Simulation summary

sodium oxide (space group Pn-3m) by GW (G0W0@PBE) => calculated smallest direct gap 1.332 eV
Rb5AgSe3 (space group P-62m) by revPBE+D3(BJ) => calculated smallest direct gap 1.139 eV